* CZGS (No. 40): hybrid DFT (HSE06) ΔH_f -0.57 eV atom⁻¹